First-principles data

Q: What does r2SCAN+rVV10 give for tetragonal Cu2CdSnS4(001)/chalcopyrite MgGeP2(001)?
A: The work of separation is 0.90 J/m², the shortest distance across is 2.26 Å and the interface dipole is 0.03 eV.

Task: estimate the r2SCAN+rVV10 result for cubic FeNi3(100)/orthorhombic GeAsSe(001) (remark: this method failed a lab check: work of separation).
Answer: work of separation 2.18 J/m²